DFT results

The (Vac(Ge)–N(Ge)) defect complex in germanium (Ge) (at the measured lattice, charge 0, spin 1/2, about Cs symmetry, nucleus: Ge with 4 Ge at 2.45 to 2.47 Å, 2.47 Å from the atom with the most spin, mean of 2 alike) was studied in PBEsol on HSE06 geometries (remark: probably depends on the cell's size; sensitive to the k-mesh; rough, as it's sensitive to the k-mesh; the isotropic part lacks core polarization), where its isotropic component of the germanium-73 hyperfine tensor equals -8.29 MHz and its ⁷³Ge anisotropic hf coupling A_aniso (A∥ = A_iso + 2A_aniso) equals -1.83 MHz.
Within r²SCAN on HSE06 geometries, a Mg(Ge) center in alpha-quartz germanium(IV) oxide (charge +2, spin 2, about C1 symmetry, nucleus: Ge with 4 O at 1.72 to 1.82 Å, 3.42 Å from the atom with the most spin) (remark: a lower, rearranged state exists; the ground state is unsure; the isotropic part lacks core polarization) is found to have an isotropic component of the germanium-73 hyperfine tensor of 4.47 MHz and a ⁷³Ge anisotropic hf coupling A_aniso (A∥ = A_iso + 2A_aniso) of 0.10 MHz.